{"compound": "MoF6 adsorbed on CO-precovered Mo(110) with 10.7 CO per nm²", "system": "1.12 nm² cell", "method": "rev-vdW-DF2", "d_min(F–Mo), adsorbate F to surface Mo [Å]": 2.11, "longest Mo–F bond in the adsorbed species [Å]": 2.03}